DFT results

HSE06 gives Be8GeSi2As2Se7 (space group P-4m2) a calculated least direct gap of 1.72 eV.